First-principles data

compound & symmetry & case & theory & remark & log₁₀ solubility of Cl (Cl/host atomic ratio) at 100 °C & log₁₀ solubility of Cl (Cl/host atomic ratio) at 400 °C & log₁₀ solubility of Cl (Cl/host atomic ratio) at 800 °C \\
\hline
Ni3Si & Pm-3m & interstitial Cl, under 1 bar of Cl2, if no compound forms & r2SCAN meta-GGA & not checked against measurements; the small cell strains the interstitial, raising its energy & -93.3 & -53.4 & -34.9 \\
ZrSi2 & Cmcm & interstitial Cl, Cl takes a site of Si and pushes that atom out, under 1 bar each of HCl and H2, if no compound forms & PBEsol on rescaled r²SCAN geometries & not checked against measurements & -69.6 & -40.6 & -27.1 \\